[r2SCAN with HSE06 band edges] Pd3Sn on InGaAs2(001) (remark: this method failed its lab check): n-type Schottky barrier = 0.00 eV, p-type Schottky barrier = 0.52 eV
[r2SCAN with HSE06 band edges] O-terminated diamond(100)–HfGe₂ interface (remark: this method failed its lab check): n-type Schottky barrier = 2.88 eV, p-type Schottky barrier = 2.42 eV
[r2SCAN+rVV10 with HSE06 band edges] Pm3̄m SmRh(110)/I4₁/amd SrCu₂O₂(100) interface (remark: this method failed a lab check: a barrier's change between two metals on one substrate; 4f levels left out): n-type Schottky barrier = 1.11 eV, p-type Schottky barrier = 1.98 eV
[r2SCAN+rVV10 with HSE06 band edges] Pm3̄m TbHg(110)/P4̄m2 InGaSb₂(100) [zincblende (110)] interface (remark: this method failed a lab check: a barrier's change between two metals on one substrate; 4f levels left out): n-type Schottky barrier = -0.11 eV, p-type Schottky barrier = 0.22 eV
[r2SCAN+rVV10 with HSE06 band edges] Rh(001)/polar orthorhombic hafnia-structured HfO₂(100) interface: n-type Schottky barrier = 2.49 eV
[r2SCAN+rVV10 with HSE06 band edges] Fm-3m Au(110) on F-43m BAs(110) (remark: this method failed a lab check: a barrier's change between two metals on one substrate): n-type Schottky barrier = 1.37 eV, p-type Schottky barrier = 0.38 eV
[r2SCAN with HSE06 band edges] SiGe(110)–Au₅Sn interface (remark: this method failed its lab check): n-type Schottky barrier = 0.86 eV, p-type Schottky barrier = 0.18 eV
[r2SCAN with hybrid band edges] SiGe₃ channel with an amorphous Ge₀.₆Mg₀.₄O₁.₃₇N₀.₁₅ dielectric (remark: a learned potential made the glass; this method failed its lab check): conduction-band offset ΔEc (Ge₀.₆Mg₀.₄O₁.₃₇N₀.₁₅ minus SiGe₃) = 1.176 eV, valence-band offset ΔEv (barrier for holes from SiGe₃ into Ge₀.₆Mg₀.₄O₁.₃₇N₀.₁₅) = 3.507 eV
[r2SCAN with HSE06 band edges] AlN(0001̄)–LaIr₂ interface (remark: this method failed its lab check): n-type Schottky barrier = 2.58 eV, p-type Schottky barrier = 3.03 eV
[r2SCAN with HSE06 band edges] V3Pd on InAlAs2(001) (remark: this method failed its lab check): n-type Schottky barrier = 0.60 eV, p-type Schottky barrier = 0.76 eV
[r2SCAN with HSE06 band edges] H-terminated diamond(110)–Ru₂Si interface (remark: this method failed its lab check): n-type Schottky barrier = 4.87 eV, p-type Schottky barrier = 0.43 eV
[r2SCAN+rVV10 with HSE06 band edges] Pm3̄m ScAl₃(100)/C2/c LaNbO₄(010) interface (remark: this method failed a lab check: a barrier's change between two metals on one substrate): n-type Schottky barrier = 0.53 eV, p-type Schottky barrier = 4.73 eV
[r2SCAN with hybrid band edges] amorphous Ta0.8Nd0.2O2.3 on GaN (remark: a learned potential made the glass; this method failed a lab check: barrier for electrons; 4f levels left out): conduction-band offset ΔEc (Ta₀.₈Nd₀.₂O₂.₃ minus GaN) = 1.526 eV
[r2SCAN+rVV10 with HSE06 band edges] Os(0001)/La₂SiO₅(1̄01) interface: n-type Schottky barrier = 3.24 eV
[r2SCAN+rVV10 with HSE06 band edges] Pm-3m Ni3Ge(100) on P4/nmm PrOCl(001) (remark: this method failed a lab check: a barrier's change between two metals on one substrate; 4f levels left out): n-type Schottky barrier = 2.18 eV, p-type Schottky barrier = 3.71 eV
[r2SCAN+rVV10 with HSE06 band edges] Cmcm CrB(010) on Fd-3m Ge(100) (remark: this method failed a lab check: a barrier's change between two metals on one substrate): n-type Schottky barrier = 0.45 eV, p-type Schottky barrier = 0.22 eV